First-principles data

- hydroxylated m-HfO2(-111) (2.3 terminal OH/nm², 2.3 bridging OH/nm²), reaction O-H* + MoO2Cl2 → O-MoO2Cl* + HCl at a full inhibitor layer of butanethiol (bound by BuSH + OH* → C4H9S* + H2O; 3.8 per nm²), 10 Pa gas pressure, 1.31 nm² cell: transition-state theory on r2SCAN+rVV10 (remark: not checked against measurements; from a constrained structure, not a true saddle; the inhibitors move aside, over an unknown barrier; the products lie above the transition state; the separated products may be too high; with estimated vibrations) log₁₀ of the net reaction rate per surface site (s⁻¹) at 250 °C, side reactions ignored -5.8, log₁₀ of the net reaction rate per surface site (s⁻¹) at 400 °C, side reactions ignored -4.2, log₁₀ of the net reaction rate per surface site (s⁻¹) at 550 °C, side reactions ignored -3.1
- clean W(110), reaction Mo(CO)6 → Mo(CO)6* (between the inhibitors) at a full inhibitor layer of (dimethylamino)dimethyl(octyl)silane (bound by SiMe2(nOct)(NMe2) → SiC11H26N* + CH3*; 1.3 per nm²), 10 Pa gas pressure, 1.48 nm² cell: transition-state theory on r2SCAN+rVV10 (remark: not checked against measurements; from a constrained structure, not a true saddle; the inhibitors move aside, over an unknown barrier; the top may be a constrained point on the way into the layer; with estimated vibrations) log₁₀ of the net reaction rate per surface site (s⁻¹) at 150 °C, side reactions ignored -0.3, log₁₀ of the net reaction rate per surface site (s⁻¹) at 250 °C, side reactions ignored -0.3, log₁₀ of the net reaction rate per surface site (s⁻¹) at 350 °C, side reactions ignored -0.3
- amorphous SiO2 with 4.1 OH per nm², reaction C4H7O2* + H2O → nPrCOOH + OH* at a full inhibitor layer of butanoic acid (bound by nPrCOOH + OH* → C4H7O2* + H2O; 3.4 per nm²), 1.45 nm² cell, gas at 10 Pa: transition-state theory on r2SCAN+rVV10 (remark: this method missed its lab check on layers' densities and losses; a higher saddle may lie on the way; one patch of a glass that a learned potential made; the loss may only thin the layer; the slab has a lower form) log₁₀ of the net reaction rate per surface site (s⁻¹) at 150 °C, side reactions ignored -4.8, log₁₀ of the net reaction rate per surface site (s⁻¹) at 250 °C, side reactions ignored -3.8, log₁₀ of the net reaction rate per surface site (s⁻¹) at 350 °C, side reactions ignored -3.1, log₁₀ of the net reaction rate per surface site (s⁻¹) at 450 °C, side reactions ignored -2.6
- bare Ru(0001), reaction Ru(tmm)(CO)3 → C7H5O3Ru* + H* (by C-H scission; Ru(tmm)(CO)3 = tricarbonyl(trimethylenemethane)ruthenium) at a full inhibitor layer of 1,3-diisopropylimidazol-2-ylidene (bound by IiPr → C9H15N2* + ½ H2; 1.9 per nm²), less one molecule per cell,, 1.57 nm² cell, gas at 10 Pa: transition-state theory on r2SCAN+rVV10 (remark: not checked against measurements; other bonds change too; with estimated vibrations) log₁₀ of the net reaction rate per surface site (s⁻¹) at 150 °C, side reactions ignored 4.2, log₁₀ of the net reaction rate per surface site (s⁻¹) at 250 °C, side reactions ignored 4.2, log₁₀ of the net reaction rate per surface site (s⁻¹) at 350 °C, side reactions ignored 4.1
- clean TiN(100), reaction Ru(EtCp)(NC4H4) → C11H12NRu* + H* (by C-H scission, on the surface's metal atoms; Ru(EtCp)(NC4H4) = (ethylcyclopentadienyl)(pyrrolyl)ruthenium) at a full inhibitor layer of acetic acid (bound by AcOH → C2H3O2* + ½ H2; 5.6 per nm²), less one molecule per cell,, 10 Pa gas pressure, 1.78 nm² cell: transition-state theory on optB88-vdW//r2SCAN+rVV10 (remark: not checked against measurements; assumes that the H is carried off; from a constrained structure, not a true saddle; its electronic state is in doubt; other bonds change too; with estimated vibrations) log₁₀ of the net reaction rate per surface site (s⁻¹) at 150 °C, side reactions ignored -7.7, log₁₀ of the net reaction rate per surface site (s⁻¹) at 250 °C, side reactions ignored -3.8, log₁₀ of the net reaction rate per surface site (s⁻¹) at 350 °C, side reactions ignored -2.5